| Crystal | Space group | Case | Method | Remark | Result |
|---|---|---|---|---|---|
| rhombohedral SrBiO₃ | R3, no. 146 | - | r²SCAN | - | bulk elastic modulus 95 GPa |
| tetragonal Sc₅GaTe₄ (110) | I4/m, no. 87 | 12.9 Å film | r²SCAN | - | E_vac − EF 3.3 eV |
| monoclinic Zr₂WMoC₄ | P2/m, no. 10 | neutral W-on-Mo antisite (W_Mo), 32-atom cell, from the pure elements | PET-OMat-S (machine-learned potential) | - | defect formation enthalpy ΔHf 0.1 eV |
| rhombohedral Pt₃Au | R3̄m, no. 166 | neutral interstitial C (Cᵢ), 36-atom cell, Pt-rich | HSE06 | doubtful: it includes the strain energy of another functional's geometry | defect formation enthalpy ΔHf 1.3 eV |